Formula, Symmetry, Case, Theory, Remark, Result
Ta3Cr, -, "(110) film, about 9 Å thick", DFT (PBEsol), -, work function 4.71 eV
Sr2Ag, Pnma, -, DFT (PBEsol), without LO-TO splitting, highest zone-center phonon 121 cm⁻¹
Ba2SrZn3O6, C2, -, DFT (r2SCAN), -, transverse speed of sound in a polycrystal 2.536 km/s; elastic Debye temperature 334.6 K
Al6CoRu5, No. 123, "V_Ru^{0} (site 3 of 3), 24-atom supercell, referenced to the pure elements", r2SCAN+SOC, -, formation energy 1.47 eV
cinnabar-type mercury selenide, -, "Bi_Hg, site fraction 1/12", hybrid DFT (HSE06), doubtful: it includes the strain energy of another functional's geometry, substitution energy 0.98 eV
NNb2Zr, No. 129, "(100) surface, 9.8 Å thick film", DFT (r2SCAN), -, work function 3.39 eV
half-Heusler LiZnAs, F-43m, "(110) surface, 4.2 Å film", DFT (PBEsol), -, ionization energy 4.10 eV
Ag2Au6In, No. 12, "(010) surface, 4.2 Å thick film", DFT (r2SCAN), doubtful, density of states within about 0.2 eV of the Fermi level 0.295 states/eV per atom
Br2F3Tl5, No. 12, "(010) surface, 6.4 Å thick film", HSE03+SOC, -, calculated band gap 2.75 eV
K2PtH4, P42/mnm, "(100) surface, 13.9 Å film", PET-MAD-S 1.6+D3(BJ) (machine-learned potential), -, surface energy 0.35 J/m²
Co3Cu, No. 59, -, SevenNet-0 (machine-learned potential), -, volume 11.0 Å³ per atom
GeIr6Zn5, No. 65, "(010) surface, 12.7 Å thick film", DFT (r2SCAN), -, work function 4.95 eV
Ba2CaO6Se, No. 225, -, PBE0, -, calculated widest gap near the Fermi level 5.235 eV; calculated gap between filled and empty levels 5.235 eV
YbCdSn, P-62m, "(10-10) surface, 6.5 Å film", DFT (r2SCAN), -, work function 3.47 eV
AgGaLaSc, No. 216, "Sc_La^{0}, 32-atom supercell, referenced to the pure elements", MACE-MPA-0 (machine-learned potential), -, formation energy -0.20 eV
Br2CoO3Sb2, -, "F_O (site 2 of 2) in a sheet, site fraction 1/12", hybrid DFT (HSE06), not the ground state, electron affinity 3.63 eV
BaGa2In2Sn4Sr5, No. 5, -, DFT (PBEsol), -, volume 32.2 Å³ per atom
Al2GaIn7P8Sb2, No. 6, -, DFT (r2SCAN), -, volume 25.7 Å³ per atom
AuBa2Ga3Ge4, No. 115, "V_Ga^{0} (5-fold site), 40-atom supercell, referenced to the pure elements", rev-vdW-DF2, doubtful: it includes the strain energy of another functional's geometry, formation energy 0.73 eV
Hf2Ir, No. 139, "(100) surface, 6.5 Å thick film", DFT-LDA, -, work function 3.34 eV
Al2NbTi, No. 119, "Sn_Al (site 1 of 2), site fraction 1/18", DFT (r2SCAN), -, density of states within about 0.4 eV of the Fermi level 0.620 states/eV per atom
CaCl6SbTl, No. 149, "(11-20) surface, 10.5 Å thick film", DFT (PBEsol), -, electron affinity 3.77 eV
PtS2, -, "neutral Pt-on-S antisite in a sheet, 36-atom cell", HSE12, doubtful, ionization energy 6.88 eV
C2CoLa, No. 38, "Ru_Co, site fraction 1/8", MGGAC, -, density of states within about 0.4 eV of the Fermi level 0.408 states/eV per atom